Simulation summary

HSE06 ΔSCF on r²SCAN geometries predicts that an O atom (neighbours Ga at 1.82 Å (which has 4 O), Ga at 1.94 Å (4 O), Ga at 1.94 Å (5 O); H at 2.29 Å; 2.29 Å from the defect) at an O vacancy with one H 2.2 Å away (charge -1; as H on metal; the missing O was bonded to 2 Ga and 1 Zn; the metals nearest to the vacant site are Ga at 1.4 Å, Ga at 1.6 Å, Zn at 2.4 Å, Ga at 2.7 Å and Zn at 3.1 Å) in non-crystalline Ga-Zn oxide of metal composition Ga:Zn = 5:1 (remark: not checked against measurements; a learned potential made the glass; metals trap two of the electrons; without the cell's charged background, about 0.2 eV higher per unit of positive charge) has an O 1s core-level shift (CLS) from the mean O binding energy in the pristine film of -0.70 eV.

r²SCAN ΔSCF on HSE06 geometries gives an O atom (bonded to 3 Zr at 2.02 to 2.20 Å; 2.1 Å from the defect's centre; 5.1 Å into the amorphous Hf0.5Zr0.5O2 from the interface) at an O vacancy (charge +2; 5.6 Å into the amorphous Hf0.5Zr0.5O2 from the interface) in a stack of amorphous Hf₀.₅Zr₀.₅O₂/amorphous SiO₂ heterostructure (remark: atoms' shifts narrowly missed their lab check; one small model of the interface; includes a wider rearrangement of the stack) an O 1s core-level shift (CLS) referenced to the same atom in the defect-free cell of 0.39 eV.

r²SCAN ΔSCF on r²SCAN+rVV10 geometries gives an O atom (in C5H7O2; bonded to C, and to 2 Rh of the surface) of the adsorbed product of the step Cu(acac)2 → Cu(acac)* + acac* on clean Rh(111) surface (at a coverage of 1.01/nm²) (remark: not checked against measurements; the product may have lower forms) a work-function-corrected O 1s binding energy shift vs. O with 2 bonded H neighbours in H₂O vapour (Φ of the adsorbate-free surface added) of -4.34 eV, an initial-state O 1s binding energy shift (vs. O bound to 2 H in gaseous H₂O, work function of the adsorbate-free surface added) of 1.60 eV and a final-state (FS) term of the O 1s CLS (ref. O bound to 2 H in H₂O gas, adsorbate-free surface WF added) of -5.94 eV.

RPBE ΔSCF on r²SCAN+rVV10 geometries gives an O atom (bonded to C and Si, and to Mo of the surface; one of 3 alike) of intact adsorbed Si(nPr)(OMe)3 on clean Mo(110) surface (at a coverage of 0.65/nm²) (remark: not checked against measurements; at best metastable, as a reacted form is lower) a core-level O 1s binding-energy shift (relative to O bonded to C and Si in gaseous Si(nPr)(OMe)3, after adding the adsorbate-free surface's work function) of 0.17 eV.

HSE06 ΔSCF predicts that an O atom (bonded to 3 Hf at 1.96 to 2.17 Å; 3.1 Å from the defect's centre; 5.8 Å into the amorphous HfO2 from the other interface) at an O vacancy (charge +2; 3.7 Å into the amorphous HfO2 from the interface) in a stack of amorphous HfO2 on amorphous InGaZn4O7 (remark: atoms' shifts narrowly missed their lab check; one small model of the interface; includes a wider rearrangement of the stack; atoms move off their sites; the defect has rebonded away from its first site) has a core-level shift (CLS) of O 1s from its mean binding energy inside the pristine (defect-free) amorphous HfO₂ of 0.12 eV.

r²SCAN ΔSCF predicts that an O atom (neighbours Ga at 1.82 Å (which has 4 O), Ga at 1.88 Å (5 O), In at 2.10 Å (6 O); 3.42 Å from the defect) at an O vacancy holding two H (charge 0; as two H on metals; the missing O was bonded to 3 In and 1 Ga; nearest metals In at 2.1 Å, Ga at 2.2 Å, In at 2.4 Å, In at 2.4 Å and Ga at 3.7 Å) in In-Ga-Zn oxide (amorphous, 3:2:1 metal atomic ratio) (remark: not checked against measurements; a learned potential made the glass) has an O 1s core-level shift (CLS) from the mean O binding energy in the pristine film of -0.87 eV.

LAK ΔSCF on r²SCAN geometries predicts that an O atom (neighbours Ga at 1.84 Å (which has 4 O), Zn at 1.88 Å (4 O), In at 2.23 Å (4 O); 3.18 Å from the defect) at an O vacancy holding one H (charge -1; as H on metal; the missing O was bonded to 2 In and 1 Ga; nearest metals In at 2.0 Å, In at 2.1 Å, Ga at 2.1 Å, Zn at 2.7 Å and Zn at 3.2 Å) in In-Ga-Zn oxide (amorphous, 2:1:1 metal atomic ratio) (remark: not checked against measurements; a learned potential made the glass; it may ionize in a larger cell; metals trap two of the electrons, and in HSE06 such forms are almost never as stable as charge +1; without the cell's charged background, about 0.2 eV higher per unit of positive charge) has an O 1s core-level shift (CLS) from the mean O binding energy in the pristine film of 0.02 eV.

PBEsol ΔSCF on r²SCAN geometries predicts that the Hf(Zr)-Hf(Zr) associate in monoclinic zirconium(IV) oxide in #14 (charge 0, atom: O with 2 Hf at 2.14 to 2.25 Å and 2 Zr at 2.17 to 2.28 Å, 2.1 Å from the defect) (remark: such values missed their lab check) has an oxygen 1s core-electron binding energy minus its value at the same site in the defect-free lattice of 0.03 eV and an O 1s BE shift referenced to the mean over O sites in the pristine host of 0.25 eV.

LAK ΔSCF on r²SCAN geometries gives an O atom (of a hydroxyl; neighbours Zn at 2.02 Å (which has 4 O), Zn at 2.08 Å (4 O), In at 2.46 Å (5 O); H at 0.989 Å; 0.99 Å from the defect) at interstitial H (charge +1; as a hydroxyl; nearest metals Zn at 2.2 Å, Zn at 2.4 Å, Ga at 2.4 Å, In at 2.7 Å and Zn at 2.8 Å) in amorphous In-Ga-Zn oxide (In:Ga:Zn = 1:3:6) (remark: a learned potential made the glass; without the cell's charged background, about 0.2 eV higher per unit of positive charge) an O 1s core-level shift (CLS) from the mean O binding energy in the pristine film of 1.50 eV.

LAK ΔSCF on r²SCAN geometries gives an O atom (neighbours In at 2.08 Å (which has 4 O), In at 2.10 Å (5 O), In at 2.17 Å (6 O); 2.49 Å from the defect) at interstitial H (charge -1; as H on metal; nearest metals In at 1.8 Å, In at 1.9 Å, In at 2.1 Å, Zn at 3.1 Å and In at 3.4 Å) in non-crystalline In-Zn oxide of metal composition In:Zn = 5:1 (remark: not checked against measurements; a learned potential made the glass; the structure isn't a minimum in HSE06; usually not the lowest form at this charge; without the cell's charged background, about 0.2 eV higher per unit of positive charge) an O 1s core-level shift (CLS) from the mean O binding energy in the pristine film of -0.62 eV.

PBEsol ΔSCF on r²SCAN geometries predicts that the O(N)-Al(Si) associate in sinoite (disilicon dinitride oxide) (charge 0, atom: O with 2 Si at 1.72 to 1.73 Å and 1 Al at 1.88 Å, part of the defect) (remark: such values missed their lab check) has an O 1s core-level shift (CLS) referenced to the ideal bulk crystal of 1.68 eV.

RPBE ΔSCF on r²SCAN+rVV10 geometries gives an O atom (in OH; bonded to H, and to 3 Cu of the surface) of the adsorbed product of the step H2O → OH* + H* (H2O dissociates at a bond to H) on bare Cu(111) (coverage 1.14 per nm²) (remark: not checked against measurements; the product may have lower forms) a work-function-corrected O 1s binding energy shift vs. O with 2 bonded H neighbours in H₂O vapour (Φ of the adsorbate-free surface added) of -4.09 eV.

r²SCAN ΔSCF gives a hydroxyl's O at interstitial H (charge -1; with two electrons trapped on metals) in amorphous In2O3 (remark: a learned potential made the glass; without the cell's charged background, about 0.2 eV higher per unit of positive charge; most sites may ionize in a larger cell; some sites aren't minima in HSE06; most sites include a lasting rearrangement of the glass; most sites are probably less stable than at charge +1) a mean shift in O 1s core-electron binding energy (ΔCEBE) across 35 sites, measured from the oxygen average in the defect-free film of 1.23 eV, an O 1s chemical shift with respect to the average O 1s binding energy in the defect-free film, lowest of 35 sites of 0.48 eV, an O 1s BE shift vs. the defect-free film's O mean (highest of 35 sites) of 1.96 eV, a mean shift in O 1s core-electron binding energy (ΔCEBE) across the 4 sites whose first coordination shell is 2 In, measured from the O average in the defect-free film of 1.19 eV and a mean shift in O 1s core-electron binding energy (ΔCEBE) across the 30 sites whose first coordination shell is 3 In, measured from the O average in the defect-free film of 1.24 eV.

HSE06 ΔSCF on r²SCAN geometries predicts that an O atom (neighbours Ga at 1.86 Å (which has 5 O), In at 2.19 Å (6 O), In at 2.23 Å (4 O), In at 2.24 Å (6 O); 3.26 Å from the defect) at an O vacancy holding one H (charge -1; as H on metal; the missing O was bonded to 4 In; nearest metals In at 2.0 Å, In at 2.3 Å, In at 2.3 Å, In at 2.3 Å and In at 3.6 Å) in amorphous In-Ga oxide (In:Ga = 3:1) (remark: not checked against measurements; a learned potential made the glass; it may ionize in a larger cell; metals trap two of the electrons, and in HSE06 such forms are almost never as stable as charge +1; without the cell's charged background, about 0.2 eV higher per unit of positive charge) has an O 1s core-level shift (CLS) from the mean O binding energy in the pristine film of -0.66 eV.

HSE06 ΔSCF gives an O atom (bonded to 3 Al at 1.76 to 1.87 Å; 3.2 Å from the defect's centre; 5.0 Å into the amorphous Al2O3 from the interface) at an O vacancy (charge 0; 2.8 Å into the amorphous Al2O3 from the interface) in a stack of Al₂O₃ on arsenic-terminated (001) In₀.₅Ga₀.₅As (remark: atoms' shifts narrowly missed their lab check; one small model of the interface; the alloy is an ordered stand-in; not converged with the cell's size) a core-level shift (CLS) of O 1s from its mean binding energy inside the pristine (defect-free) amorphous Al₂O₃ of -0.46 eV.

HSE06 ΔSCF on r²SCAN geometries predicts that an O atom (neighbours Zn at 1.96 Å (which has 5 O), Zn at 1.99 Å (3 O), Zn at 2.00 Å (3 O), Zn at 2.00 Å (4 O); 2.54 Å from the defect) at an O vacancy holding one H (charge -1; as H on metal; the missing O was bonded to 2 Ga and 1 Zn; nearest metals Ga at 1.5 Å, Ga at 1.7 Å, Zn at 2.1 Å, Zn at 3.2 Å and Zn at 3.4 Å) in amorphous In-Ga-Zn oxide (In:Ga:Zn = 1:1:2) (remark: not checked against measurements; a learned potential made the glass; metals trap two of the electrons, and in HSE06 such forms are almost never as stable as charge +1; without the cell's charged background, about 0.2 eV higher per unit of positive charge) has an O 1s core-level shift (CLS) from the mean O binding energy in the pristine film of -0.82 eV.

PBEsol ΔSCF on r²SCAN geometries gives an O atom (bonded to 3 Hf at 2.04 to 2.09 Å; 3.0 Å from the defect's centre; 4.4 Å into the monoclinic HfO2(010) from the electrode's outer plane) at Si on Hf's site (2.0 Å into the monoclinic HfO2(010) from the electrode's outer plane) in a stack of monoclinic HfO₂(010) sandwiched between W(110) electrodes with 5.6 additional O atoms/nm² (remark: atoms' shifts narrowly missed their lab check; one small model of the interface; includes a wider rearrangement of the stack; the shift's zero is unsure by a few tenths of an eV) an O 1s core-level binding-energy shift ΔEB from the mean peak position 3 to 5.5 Å from the metal in monoclinic HfO₂(010) with the defect absent of -0.25 eV, an initial-state component of the O 1s CLS vs. the mean line in pristine m-HfO₂(010) at 3–5.5 Å from the metal of -0.34 eV and an O 1s final-state shift relative to the mean line of defect-free monoclinic HfO₂(010) between 3 and 5.5 Å from the metal of 0.09 eV.

PBEsol ΔSCF on r²SCAN geometries predicts that an O atom (bonded to 2 Zr at 2.06 to 2.49 Å and 2 Hf at 2.16 to 2.23 Å; 2.3 Å from the defect's centre; 4.3 Å into the orthorhombic Hf0.5Zr0.5O2 from the electrode's outer plane that the polarization points towards) at an O vacancy (2.1 Å into the orthorhombic Hf0.5Zr0.5O2 from the electrode's outer plane that the polarization points towards) in a stack of W(001)/o-Hf₀.₅Zr₀.₅O₂/W(001) capacitor with an excess of 6.0 O/nm² (remark: atoms' shifts narrowly missed their lab check; one small model of the interface; the stack has a lower, rebuilt form) has an O 1s core-level shift (CLS) referenced to the same atom in the defect-free cell of 0.48 eV, a contribution of initial-state effects to the oxygen 1s XPS shift compared with the same atom without the defect of 0.60 eV and a final-state term of ΔEB(O 1s) relative to the same atom in the defect-free model of -0.12 eV.

r²SCAN ΔSCF predicts that an O atom (neighbours Ga at 1.87 Å (which has 5 O), Ga at 2.11 Å (3 O), In at 2.23 Å (6 O), In at 2.30 Å (5 O); 2.84 Å from the defect) at an O vacancy holding one H (charge -1; as H on metal; the missing O was bonded to 3 In and 1 Ga; nearest metals Ga at 1.9 Å, In at 2.4 Å, In at 2.6 Å, In at 2.7 Å and In at 3.1 Å) in non-crystalline In-Ga oxide of metal composition In:Ga = 1:1 (remark: not checked against measurements; a learned potential made the glass; it may ionize in a larger cell; metals trap two of the electrons, and in HSE06 such forms are almost never as stable as charge +1; includes a lasting rearrangement of the glass; without the cell's charged background, about 0.2 eV higher per unit of positive charge) has an O 1s core-level shift (CLS) from the mean O binding energy in the pristine film of 0.32 eV.

LAK ΔSCF on r²SCAN geometries gives an O atom (neighbours Ga at 1.90 Å (which has 4 O), Zn at 2.00 Å (4 O), Zn at 2.08 Å (4 O), In at 2.45 Å (6 O), Zn at 2.50 Å (5 O)) in In-Ga-Zn oxide (amorphous, 2:1:3 metal atomic ratio) (quenched structure 4, no defects) (remark: not checked against measurements; a learned potential made the glass) an O 1s core-level shift (CLS) from the mean O binding energy in the pristine film of 0.49 eV.

r²SCAN ΔSCF predicts that an O atom (neighbours Ga at 1.82 Å (which has 4 O), Ga at 1.93 Å (5 O), Zn at 2.01 Å (4 O); 1.91 Å from the defect) at an O vacancy (charge +2; the missing O was bonded to 2 Ga and 1 Zn; nearest metals Zn at 2.1 Å, Ga at 2.1 Å, Ga at 2.5 Å, Ga at 3.1 Å and Ga at 3.7 Å) in amorphous Ga-Zn oxide (Ga:Zn = 1:1) (remark: not checked against measurements; a learned potential made the glass; includes a lasting rearrangement of the glass; without the cell's charged background, about 0.2 eV higher per unit of positive charge) has an O 1s core-level shift (CLS) from the mean O binding energy in the pristine film of 0.26 eV.

r²SCAN ΔSCF on HSE06 geometries predicts that an O atom (bonded to 2 Si at 1.60 to 1.62 Å with an angle of 163°; 3.5 Å from the defect's centre; 2.6 Å into the amorphous SiO2 from the Si0.75Ge0.25/SiO2 interface at the channel's lower face) at a Si dangling bond (backed by two Ge and one Si) with P in place of the Si (charge 0; 0.5 Å into the Si0.75Ge0.25 from the Si0.75Ge0.25/SiO2 interface at the channel's lower face) in a stack of HfO₂/SiO₂/Si₀.₇₅Ge₀.₂₅(001) (channel strained to Si) (remark: atoms' shifts narrowly missed their lab check; one small model of the interface; the alloy is an ordered stand-in) has an O 1s core-level shift (CLS) referenced to the same atom in the defect-free cell of -0.15 eV.

PBEsol ΔSCF on r²SCAN geometries gives the V(O)-K(Sn) associate in alpha-tin(II) oxide (charge +1, atom: O with 3 Sn at 2.13 to 2.18 Å and 1 K at 2.62 Å, 2.6 Å from the defect) (remark: such values missed their lab check) an O 1s core-level shift (CLS) referenced to the ideal bulk crystal of -0.12 eV.

HSE06 ΔSCF on r²SCAN geometries predicts that an O atom (neighbours Ga at 1.86 Å (which has 4 O), Ga at 1.90 Å (5 O), Ga at 1.90 Å (5 O)) in amorphous In-Ga oxide (In:Ga = 1:5) (defect-free, quenched sample 6) (remark: not checked against measurements; a learned potential made the glass) has an O 1s core-level shift (CLS) from the mean O binding energy in the pristine film of 0.03 eV.

r²SCAN ΔSCF gives an O atom (neighbours Zn at 1.95 Å (which has 4 O), In at 2.09 Å (5 O), In at 2.16 Å (6 O), In at 2.32 Å (6 O)) in non-crystalline In-Zn oxide of metal composition In:Zn = 1:3 (quenched structure 7, no defects) (remark: not checked against measurements; a learned potential made the glass) an O 1s core-level shift (CLS) from the mean O binding energy in the pristine film of 0.20 eV.

HSE06 ΔSCF on r²SCAN geometries gives an O atom (of a hydroxyl; neighbours In at 2.13 Å (which has 6 O), In at 2.16 Å (6 O); H at 0.992 Å; 0.99 Å from the defect) at interstitial H (charge +1; as a hydroxyl; nearest metals In at 2.6 Å, In at 2.7 Å, In at 3.0 Å, In at 3.1 Å and In at 3.1 Å) in non-crystalline In-Zn oxide of metal composition In:Zn = 2:1 (remark: a learned potential made the glass; includes a lasting rearrangement of the glass; without the cell's charged background, about 0.2 eV higher per unit of positive charge) an O 1s core-level shift (CLS) from the mean O binding energy in the pristine film of 0.89 eV.

r²SCAN ΔSCF gives an O atom (bonded to 3 Hf at 2.01 to 2.12 Å; 2.4 Å from the defect's centre; 3.2 Å into the monoclinic HfO2(001) from the electrode's outer plane) at interstitial H (0.9 Å outside the electrode's outer plane) in a stack of HfO₂ (monoclinic, (001) orientation) between TiN(111) electrode layers (remark: atoms' shifts narrowly missed their lab check; one small model of the interface) an O 1s core-level shift (CLS) referenced to the same atom in the defect-free cell of -0.01 eV.

r²SCAN ΔSCF on HSE06 geometries gives an O atom (bonded to 3 Hf at 2.05 to 2.21 Å; 3.1 Å from the defect's centre; 3.4 Å into the amorphous HfO2 from the interface) at an O vacancy with added 2 F (charge 0; 1.4 Å into the amorphous HfO2 from the interface) in a stack of amorphous HfO₂/amorphous InGa₃Zn₂O₈ heterostructure (remark: atoms' shifts narrowly missed their lab check; one small model of the interface; includes a wider rearrangement of the stack) an O 1s core-level shift (CLS) referenced to the same atom in the defect-free cell of -0.55 eV.

HSE06 ΔSCF on r²SCAN geometries gives an O atom (neighbours Ga at 2.04 Å (which has 5 O), Zn at 2.06 Å (4 O), In at 2.11 Å (4 O), In at 2.26 Å (6 O); 2.77 Å from the defect) at an O vacancy (charge +2; the missing O was bonded to 1 In, 1 Ga and 1 Zn; nearest metals In at 2.3 Å, Zn at 2.7 Å, Zn at 2.7 Å, Ga at 3.2 Å and Ga at 3.4 Å) in In-Ga-Zn oxide (amorphous, 4:2:3 metal atomic ratio) (remark: not checked against measurements; a learned potential made the glass; includes a lasting rearrangement of the glass; without the cell's charged background, about 0.2 eV higher per unit of positive charge) an O 1s core-level shift (CLS) from the mean O binding energy in the pristine film of 0.16 eV.

PBEsol ΔSCF on HSE06 geometries predicts that an added O atom (bonded to 2 Si at 1.62 to 1.64 Å with an angle of 155°; 0.9 Å into the Si from the interface) at a regular Si-Si bond with added O (charge 0; 1.1 Å into the Si from the interface) in a stack of nitrogen-containing SiO₂ on the (001) surface of silicon (remark: atoms' shifts narrowly missed their lab check; one small model of the interface; includes this model's interface dipole) has a core-level shift (CLS) of O 1s from its mean binding energy inside the pristine (defect-free) amorphous SiO₂ of -1.38 eV, an O 1s core-level shift in the initial-state approximation, relative to the average for atoms inside the amorphous SiO₂ in the absence of the defect of -0.11 eV and a screening contribution to the O 1s binding-energy shift with respect to the average inside the a-SiO₂ without the defect of -1.27 eV.

HSE06 ΔSCF on r²SCAN+rVV10 geometries gives an O atom (in O3Ru; bonded to Ru, and to Si of the surface) of reacted RuO4 (split into O2Ru (on Ge and Si), O (on Si) and O (on Ge and Si)) on (100) surface of Si₀.₅Ge₀.₅ with each dimer capped by OH at silicon and H at germanium, the groups alternating sides along the row (at a coverage of 0.82/nm²) (remark: not checked against measurements; one random arrangement of the alloy; other products may be lower; less sure, as electrons probably drifted into a level that the hole pulls down) an O 1s binding energy minus that of O bonded to Ru in gaseous RuO₄ of -4.52 eV.

r²SCAN ΔSCF on r²SCAN+rVV10 geometries predicts that an O atom (in C7H12HfNO; bonded to H and Hf, and to La of the surface; accepting an H bond from O) of the adsorbed product of the step O-Hf(C5H5)(NMe2)2* + H2O → O-Hf(C5H5)(NMe2)(OH)* + HNMe2 (earlier: HfCp(NMe2)3 binds at O-H and loses NMe2 as HNMe2) on hydroxylated hexagonal La2O3(0001), with 10.0 OH per nm² (coverage 0.83 per nm²) (remark: not checked against measurements; one of several forms of this termination; the surface is metastable, as it has a lower form; the product may have lower forms; a little less sure, as it converged slowly) has an O 1s binding energy shift relative to O bonded to 2 H in gas-phase H₂O of -4.85 eV and a final-state component ΔE_final of the O 1s shift from O bonded to 2 H in H₂O gas of -3.27 eV.